Computed values

## N-on-O substitutional defect near the amorphous SiO₂/amorphous InGaZnO₄ heterointerface, 6.5 Å into the a-InGaZnO₄ from interface 1
DFT (r2SCAN) results
remark: one site in one model; a metastable level in HSE06; the glass itself may hold the carrier; includes a wider rearrangement of the stack; an unsure charge correction; the same calculation in HSE06 missed its lab check
(+3/+2) charge transition level above the a-InGaZnO₄ VBM: 1.11 eV

## N replacing O, plus added H, near the interface of an amorphous Al₂O₃ layer on amorphous InGaZnO₄, 0.2 Å into the a-InGaZnO₄ from interface 1
TASK results
remark: one site in one model; a metastable level in HSE06; the glass itself may hold the carrier; the passivant doesn't stay bonded at the defect; includes a wider rearrangement of the stack; the same calculation in HSE06 missed its lab check
(+3/+2) charge transition level above the a-InGaZnO₄ VBM: 0.84 eV